First-principles data

| crystal | symmetry | system | method | remark | result | experiment |
|---|---|---|---|---|---|---|
| RbNa2In(PO4)2 | P-3 | - | r2SCAN+rVV10 | - | calculated bandgap 4.56 eV | - |
| MgIn2S4 | Fd-3m | (100) surface | r2SCAN+rVV10 | - | surface energy 0.66 J/m2 | - |
| In15GaS16 | Pm | - | r2SCAN+rVV10 | - | net magnetization 0.00 μ_B/atom | - |
| SrSn5As4 | P2/m | - | DFT-r2SCAN | - | compression modulus 46 GPa | - |
| SrPd3Ti4O12 | Im-3 | - | DFT-HSE06 | - | calculated Eg^dir 2.08 eV; bandgap calculated with spin–orbit coupling (SOC) 2.06 eV; crystallographic density Dx 6.21 g/cm³; energy relative to competing phases 101 meV per atom | - |
| Tm2GeO5 | C2/c | - | DFT-HSE06 | 4f levels left out | calculated Eg^dir 5.75 eV | - |
| MgTa2C (0001) surface | P-3m1 | - | DFT-r2SCAN | - | surface energy 0.71 J/m2 | - |
| LiPd2Al | Fm-3m | (210) surface | DFT-r2SCAN | - | E_vac − EF 3.87 eV | - |
| Sc17Mo3TcO36 | P1 | - | DFT-r2SCAN | - | compression modulus 183 GPa | - |
| ScHf3P2S4 | R-3m | - | r2SCAN+rVV10 | - | formation energy -1.70 eV per atom | - |
| Hf3Tl2C2 | P-3m1 | - | DFT-r2SCAN | - | crystallographic density Dx 12.97 g/cm³; energy relative to competing phases 63 meV per atom; cohesive energy 6.18 eV per atom; D(EF) 0.31 per eV per atom | - |
| SrO | P63/mmc | - | DFT-r2SCAN | - | calculated bandgap 3.71 eV | SrO (Fm-3m): band gap 5.77 eV |
| MnHfO4(AsO4) | P21/m | - | DFT-HSE06 | - | calculated Eg^dir 2.94 eV | - |
| HfTi3N4 (010) surface | Cmmm | slab: large | DFT-r2SCAN | - | meta-GGA (r2SCAN) adsorption energy for *H -0.34 eV | - |
| NbCrC | P4/nmm | - | DFT-r2SCAN | - | average volume per atom 12.1 A^3/atom | - |
| Sc3RuBr4 | Pnma | - | DFT-r2SCAN | - | formation energy -1.48 eV per atom | - |
| FeCuGa2 | Fm-3m | - | DFT-r2SCAN | - | shear elastic modulus 52 GPa; elastic modulus (E) 137 GPa | - |
| Li2WN2 (0001) surface | P63/mmc | - | DFT-r2SCAN | - | surface energy 0.12 J/m2 | - |
| K2CuVS4 | Fddd | - | DFT-r2SCAN | - | crystallographic density Dx 2.67 g/cm³; energy relative to competing phases 17 meV per atom; cohesive energy 3.94 eV per atom | - |
| Cu6RuV8ReO32 | C2/m | - | r2SCAN+U+rVV10 | - | formation energy -1.71 eV per atom | - |
| InGa5Al2N8 | I-4m2 | - | r2SCAN+rVV10 | - | shear elastic modulus 103 GPa; elastic modulus (E) 263 GPa | - |
| Na4MoO4Te | P-42m | - | r2SCAN+rVV10 | - | formation energy -1.81 eV per atom | - |
| MgSc2O4 | Cmcm | - | DFT-r2SCAN | - | formation energy -3.49 eV per atom | - |
| NiIrP6 | Pmmn | - | DFT-r2SCAN | - | compression modulus 147 GPa | - |
| Lu6Sc5SiO17N | Cm | - | r2SCAN0 | - | crystallographic density Dx 7.07 g/cm³; energy relative to competing phases 83 meV per atom | - |
| Tl2Sr2TiNb2O10 | Ccc2 | - | DFT-r2SCAN | - | crystallographic density Dx 6.63 g/cm³; energy relative to competing phases -7 meV per atom; cohesive energy 5.97 eV per atom | - |
| tetradymite (Bi2Te2S) | R-3m | H in an interstitial position | a hydrogen-like model (on r2SCAN+rVV10's band mass) | a hydrogen-like estimate | distance of the deepest charge transition level from the closer band edge 0.00 eV; EC − ED 0.00 eV | - |
| Li3CuO3 (101) surface | P42/mnm | - | r2SCAN+rVV10 | - | surface energy 0.85 J/m2 | - |
| CaCdHf2O6 | P21/m | - | DFT-r2SCAN | - | net magnetization 0.00 μ_B/atom | - |
| Ag25Bi3O18 | P-3 | - | DFT-r2SCAN | - | calculated bandgap 0.39 eV | - |
| Mg4Se3S | Pm-3m | - | r2SCAN+rVV10 | - | crystallographic density Dx 3.88 g/cm³; energy relative to competing phases 16 meV per atom; cohesive energy 3.82 eV per atom | - |
| ReFeB4 (111) surface | Pmma | - | DFT-PBEsol | - | surface energy 3.37 J/m2 | - |